Computed values

Pb$_6$CdTe$_7$ (#139), Ag-for-Pb substitution (site 2 of 3), 1 of 12 replaced | r²SCAN+rVV10 (remark: doubtful: the moment doesn't fit the electron count, so bands are partly filled on this k-mesh) | net magnetic moment of the simulation cell (spin only): 0.600 μB | max. atomic spin moment m$_s$: 0.154 μB
Pd$_3$Ge$_4$(11$\bar{2}$0) (#166), 5.9 Å thin film | LDA (remark: doubtful: it includes the strain energy of another functional's geometry) | surface formation energy: 1.16 J m-2
PrGeSi(1 1 0) (#74), 4.3 Å thin film | GGA-PBEsol (remark: doubtful) | ⟨d$_{NN}$⟩: 2.614 Å | slab thickness between the outermost nuclei: 2.970 Å | minimum interatomic distance: 2.366 Å
Al$_4$InGaSe$_6$ (#8) | HSE06+D3 | average volume per atom: 26.0 Å3/atom
Mg$_3$Hf$_2$TiN$_6$, thin film exposing the (100) face, about 13 Å thick, orientation given in the ordered crystal's axes, with calcium in place of the outermost magnesium | HSE | E$_{vac}$ − E$_{VBM}$: 3.22 eV
ordered Sc$_{0.8}$In$_{0.2}$N (#166), neutral N monovacancy (site 3 of 3), simulation box of 30 atoms | r²SCAN | average nearest-neighbor outward relaxation at the defect site: 0.048 Å | largest displacement magnitude among host-lattice atoms: 0.117 Å
CdAs$_4$ (#14), Se-for-As substitution (4-fold site), 1 of 24 replaced | GGA-PBEsol | D(E) averaged from about 0.4 eV below to about 0.4 eV above E$_F$: 0.186 states/eV per atom
Ga$_3$Al$_2$P$_4$Sb(11$\bar{2}$0) (#160), 7.9 Å thin film | r²SCAN | surface formation energy: 0.75 J m-2